Calculated properties

CoSn4 (Fdd2) by r²SCAN => reflectivity (450 nm) 67 %, reflectivity (550 nm) 66 %, reflectivity (633 nm) 65 %, reflectivity (650 nm) 65 %
BaPd2InSn (P4/nmm, No. 129) by r²SCAN => reflectivity (450 nm) 40 %, reflectivity (550 nm) 68 %, reflectivity (633 nm) 73 %, reflectivity (650 nm) 72 %
Y4Ag2InAl (R-3m, No. 166) by r²SCAN => reflectivity (450 nm) 46 %, reflectivity (550 nm) 45 %, reflectivity (633 nm) 50 %, reflectivity (650 nm) 52 %
Ir2SnSi2 (I4/mmm, No. 139) by r²SCAN => reflectivity (450 nm) 45 %, reflectivity (550 nm) 51 %, reflectivity (633 nm) 53 %, reflectivity (650 nm) 53 %
SrCaLa2S4 (P2/m, No. 10) by r2SCAN+rVV10 => reflectivity (450 nm) 9 %, reflectivity (550 nm) 14 %, reflectivity (633 nm) 8 %, reflectivity (650 nm) 8 %
NiPd3Sn2 (Ibam, No. 72) by r²SCAN => reflectivity (450 nm) 50 %, reflectivity (550 nm) 59 %, reflectivity (633 nm) 61 %, reflectivity (650 nm) 61 %
Nb2AuAl3 (P6_3/mmc, No. 194) by r²SCAN => reflectivity (450 nm) 53 %, reflectivity (550 nm) 55 %, reflectivity (633 nm) 53 %, reflectivity (650 nm) 52 %
Sr2Mg3Ag (R-3m) by r²SCAN => reflectivity (450 nm) 68 %, reflectivity (550 nm) 80 %, reflectivity (633 nm) 80 %, reflectivity (650 nm) 80 %
Ba2SrAg2 (P4/mbm, No. 127) by r²SCAN => reflectivity (450 nm) 47 %, reflectivity (550 nm) 51 %, reflectivity (633 nm) 64 %, reflectivity (650 nm) 65 %
Zr2ZnSi (Amm2, No. 38) by r²SCAN => reflectivity (450 nm) 43 %, reflectivity (550 nm) 46 %, reflectivity (633 nm) 49 %, reflectivity (650 nm) 49 %
LaYRu2Sn2 (Cm, No. 8) by r²SCAN => reflectivity (450 nm) 45 %, reflectivity (550 nm) 48 %, reflectivity (633 nm) 51 %, reflectivity (650 nm) 52 %
Fe3Sn2Ge (P6/mmm, No. 191) by r²SCAN => reflectivity (450 nm) 48 %, reflectivity (550 nm) 53 %, reflectivity (633 nm) 52 %, reflectivity (650 nm) 52 %
CuP2 (Pna2_1, No. 33) by r²SCAN => reflectivity (450 nm) 27 %, reflectivity (550 nm) 30 %, reflectivity (633 nm) 42 %, reflectivity (650 nm) 43 %
SrPd2GaSn (P4/nmm) by r²SCAN => reflectivity (450 nm) 48 %, reflectivity (550 nm) 64 %, reflectivity (633 nm) 69 %, reflectivity (650 nm) 68 %
Li2IrIn (F-43m, No. 216) by r²SCAN => reflectivity (450 nm) 58 %, reflectivity (550 nm) 64 %, reflectivity (633 nm) 69 %, reflectivity (650 nm) 70 %
Ti2Au6In (C2/m) by r²SCAN => reflectivity (450 nm) 52 %, reflectivity (550 nm) 55 %, reflectivity (633 nm) 55 %, reflectivity (650 nm) 56 %
La4As3Te (Pmmm, No. 47) by r2SCAN+rVV10 => reflectivity (450 nm) 32 %, reflectivity (550 nm) 32 %, reflectivity (633 nm) 32 %, reflectivity (650 nm) 32 %
ScPt2Ga2 (P2_1/m, No. 11) by r²SCAN => reflectivity (450 nm) 49 %, reflectivity (550 nm) 48 %, reflectivity (633 nm) 46 %, reflectivity (650 nm) 46 %
CaTa3S6 (P6_3/mcm, No. 193) by r²SCAN => reflectivity (450 nm) 38 %, reflectivity (550 nm) 30 %, reflectivity (633 nm) 30 %, reflectivity (650 nm) 29 %
YPdP (P6_3/mmc, No. 194) by r²SCAN => reflectivity (450 nm) 39 %, reflectivity (550 nm) 48 %, reflectivity (633 nm) 49 %, reflectivity (650 nm) 48 %
LaAuIn (Pnma, No. 62) by r²SCAN => reflectivity (450 nm) 43 %, reflectivity (550 nm) 55 %, reflectivity (633 nm) 56 %, reflectivity (650 nm) 55 %
La3NiIn5 (P-62m, No. 189) by r²SCAN => reflectivity (450 nm) 58 %, reflectivity (550 nm) 52 %, reflectivity (633 nm) 57 %, reflectivity (650 nm) 56 %
ZrIn2 (Cmmm) by r²SCAN => reflectivity (450 nm) 54 %, reflectivity (550 nm) 55 %, reflectivity (633 nm) 54 %, reflectivity (650 nm) 53 %
MgSc2Ta3N6 (C2/m, No. 12) by r²SCAN => reflectivity (450 nm) 48 %, reflectivity (550 nm) 61 %, reflectivity (633 nm) 62 %, reflectivity (650 nm) 63 %